{"compound": "oP10-chromium tetraboride", "system": "geometry optimized at the r²SCAN level, axis convention c < a < b", "method": "r²SCAN", "product ρλ of resistivity and mean free path (constant mean free path, along a) [×10⁻¹⁶ Ω m²]": 31.7, "product ρλ of resistivity and mean free path (constant mean free path, along b) [×10⁻¹⁶ Ω m²]": 40.6, "product ρλ of resistivity and mean free path (constant mean free path, along c) [×10⁻¹⁶ Ω m²]": 111, "product ρλ of resistivity and mean free path (constant mean free path, from the conductivity's mean over directions) [×10⁻¹⁶ Ω m²]": 46.1}
{"compound": "SiO₂(101) surface (α-cristobalite) bearing 4.9 OH/nm² as single silanols", "system": "reaction Ru(chd)(CO)3 → Ru(chd)(CO)2* + CO (neutral ligand's displacement; chd = 1,3-cyclohexadiene), A = 1.63 nm² per surface cell", "method": "rev-vdW-DF2//r²SCAN+rVV10", "remark": "not checked against measurements", "activation barrier (from the adsorbed state) [eV]": 1.52, "transition-state energy (relative to the separated reactants) [eV]": 0.97, "reverse barrier (from the adsorbed products) [eV]": 0.13, "overall barrier (largest rise from any state to a later one, desorption included) [eV]": 1.55}
{"compound": "sapphire (aluminum oxide)", "system": "defect pair of an O-site vacancy and interstitial H, charge -1, atom: O with 3 Al at 1.79 to 1.89 Å, 3.9 Å from the defect", "method": "HSE06 ΔSCF on r²SCAN geometries", "remark": "such values missed their lab check", "core-level O 1s binding-energy shift (relative to the perfect crystal) [eV]": -1.10}
{"compound": "reaction Mo(CH3NCH2)(N(CH3)2)* → Mo(N(CH3)2)* + CH3NCH2* on Mo(321)", "method": "rev-vdW-DF2", "Mo-N distance in the transition state (breaking bond) [Å]": 2.82, "magnitude of the transition state's imaginary frequency (rigid slab) [cm-1]": 194, "net Bader charge on the adsorbate in the transition state [e]": -1.05, "zero-point correction to the forward barrier [eV]": -0.06}
{"compound": "gaseous VO2Cl⁺", "system": "doublet, cation of: chlorodioxovanadium", "method": "ωB97X-D3(BJ)", "harmonic wavenumber (mode 1 of 6 in ascending order) [cm-1]": 174, "harmonic wavenumber (mode 2 of 6 in ascending order) [cm-1]": 222, "harmonic wavenumber (mode 3 of 6 in ascending order) [cm-1]": 256, "harmonic wavenumber (mode 4 of 6 in ascending order) [cm-1]": 556, "harmonic wavenumber (mode 5 of 6 in ascending order) [cm-1]": 665, "harmonic wavenumber (mode 6 of 6 in ascending order) [cm-1]": 1098}
{"compound": "freestanding ZrO₂ membrane with (101) faces and 8 cation layers, derived from the polar oIII polymorph (Pca2_1)", "system": "polar c axis, coverage of 3 HCl per 37 Å² on each face", "method": "r²SCAN on r²SCAN+rVV10 geometries", "remark": "not checked against measurements", "energy of the crystal that it was cut from relative to the bulk monoclinic (P21/c) phase [meV per cation]": 50.0}
{"compound": "silicon (100) surface, 2×1 dimer reconstruction, with one hydrogen atom on each dimer atom", "system": "reaction Si-H* + Mo(MeCp)(CO)2(NO) → Si-Mo(CO)2(NO)* + MeCpH (Mo(MeCp)(CO)2(NO) = dicarbonyl(methylcyclopentadienyl)(nitrosyl)molybdenum), supercell area 1.18 nm², p_gas = 10 Pa", "method": "transition-state theory on r²SCAN+rVV10", "remark": "this method missed its lab check on sticking probabilities; with estimated vibrations", "log10 of the net rate per site in s⁻¹, ignoring competing reactions (150 °C)": -20.3, "log10 of the net rate per site in s⁻¹, ignoring competing reactions (250 °C)": -16.6, "log10 of the net rate per site in s⁻¹, ignoring competing reactions (350 °C)": -14.1, "log10 of the net rate per site in s⁻¹, ignoring competing reactions (450 °C)": -12.3}
{"compound": "cubic platinum", "space_group": "Fm3̄m, No. 225", "system": "free-standing wire, 1.01 nm across and running along [100],, 21 atoms per period", "method": "GGA-PBEsol", "density of states at the Fermi level [states/(eV atom)]": 1.89}
{"compound": "amorphous Si4O5N2", "system": "one NO molecule, at one cell's lowest site, centred 2.69 Å from the nearest atom of the undisturbed glass, closest contact N to O 2.72 Å", "method": "r²SCAN+rVV10", "remark": "not checked against measurements; a learned potential made the glass; the search can miss sites where the gas takes an electron or reacts", "solution energy (from the free gas, negative if bound) [eV]": -0.28, "zero-point correction to the solution energy [eV]": 0.04}
{"compound": "gas-phase protolysis Cu(acac)2 + HI → Cu(acac)I + Hacac", "system": "Hacac: acetylacetone (enol), acac: acetylacetonate", "method": "ωB97X-D3(BJ)", "Cu-O distance (reacting bond in the first reactant) [Å]": 1.92, "Cu-O Mayer bond order (reacting bond in the first reactant)": 1.16, "Hirshfeld charge on the Cu in the first reactant [e]": 0.65, "H-I distance (reacting bond in the second reactant) [Å]": 1.61, "H-I Mayer bond order (reacting bond in the second reactant)": 0.99}
{"compound": "clean Cu(111) surface", "system": "F atom (bonded to I, and to Cu of the surface; F-I 2.01 Å, F-surface Cu 2.27 Å; one of 2 alike) of intact adsorbed IF5, adsorbed at a surface density of 1.14 × 10¹⁴ per cm²", "method": "RPBE ΔSCF on r²SCAN+rVV10 geometries", "remark": "its lab check passed, but had no case like this; partly dissociated, with a bond stretched by over 18%", "core-level F 1s binding energy (from the Fermi level, calibrated to one measured line) [eV]": 683.63}
{"compound": "low-density a-InGaZnO₄ model with ρ = 5.24 g·cm⁻³", "system": "interstitial H (charge 0; as H on metal; nearest metals Zn at 1.7 Å, In at 2.2 Å, Zn at 2.5 Å, Ga at 2.8 Å and In at 3.1 Å)", "method": "r²SCAN", "remark": "not checked against measurements; a learned potential made the glass; the structure isn't a minimum in HSE06; this form is never the stable one in HSE06", "standard deviation of the whole ESR pattern from In, Ga and H hyperfine splittings [mT]": 17.7, "standard deviation of the whole ESR pattern from In, Ga and H hyperfine splittings (without the nucleus that adds most) [mT]": 12.3, "participation ratio of the spin (as a share of a cell of about 170 atoms)": 0.048}
{"compound": "clean RuAl(110) surface", "system": "Ga atom (bonded to 2 C, and to 2 Ru and Al of the surface) of intact adsorbed GaEt3, adsorbed at a surface density of 1.00 × 10¹⁴ per cm²", "method": "PBEsol ΔSCF on r²SCAN+rVV10 geometries", "remark": "its lab check passed, but had no case like this; partly dissociated, with a bond stretched by over 18%; its calibration, in a metal, may not carry over; at best metastable, as a reacted form is lower", "core-level Ga 2p3/2 binding energy (from the Fermi level, calibrated to one measured line) [eV]": 1116.11}
{"compound": "elementary step SiH₃Br* + * → SiH₃* + Br* on Mo₅Si₃(110) with Si termination", "method": "harmonic transition-state theory on optB88-vdW//rev-vdW-DF2", "remark": "the same calculation in rev-vdW-DF2 missed its lab check on barriers; the barrier may be too low, as DFT didn't follow the whole path; it probably has a faster way to split", "log10 of the forward rate constant in s⁻¹ (200 °C)": 7.1, "log10 of the forward rate constant in s⁻¹ (300 °C)": 8.1, "log10 of the forward rate constant in s⁻¹ (400 °C)": 8.8, "log10 of the backward rate constant in s⁻¹ (300 °C, per site at unit coverages)": -1.3, "log10 of the reaction probability per collision from the gas (300 °C)": 0.0}
{"compound": "Si substituting for Cu at the coincidence interface of Al-terminated θ-CuAl2(001) with two sheets of graphene", "system": "one solute atom per 1.08 nm², matched at 3:20 surface cells, rotated by 15°, graphene strained by 3.5% and -0.4%", "method": "RPBE+D4", "remark": "the same calculation in r2SCAN missed its lab check; an idealized interface, with no sites tried inside the graphene", "Rice-Wang change in the work of separation per solute atom (negative if embrittling) (solute on the CuAl2 fracture surface) [eV]": -0.03}
{"compound": "bixbyite In2O3", "space_group": "Ia-3", "system": "Cu on In's site, charge 0, spin 1, on the In site with 6 O at a mean 2.18 Å, about S6 symmetry, nucleus: In with 6 O at 2.13 to 2.24 Å, 3.81 Å from the atom with the most spin, mean of 6 alike", "method": "PBEsol on HSE06 geometries", "remark": "the sign means little, as η is near 1", "quadrupole coupling eQVzz/h of ¹¹⁵In [MHz]": 111}